Computed values

Formula & Symmetry & Functional & Computed smallest direct gap [eV] & Bandgap calculated with spin–orbit coupling (SOC) [eV] \\
\hline
C12H9Cl4NO2 & P-1 & HSE06 hybrid DFT & 3.60 & 3.52 \\